formula & space group & system & functional & ionization potential (IP) [eV] \\
\hline
GeSn & F$\bar{4}$3m & (110) face, film thickness: 10.8 Å, termination: H & PBE & 4.42 \\